When the (110) surface of GaP (F-43m) is measured, the surface energy is 0.94 J/m² ((110) face, fracture energy, fracture experiments). GGA-PBEsol gives a (110)-oriented surface of zinc-blende gallium(III) phosphide in F-43m, #216 (slab thickness = 7.8 Å) a γ_surf of 0.86 J/m^2.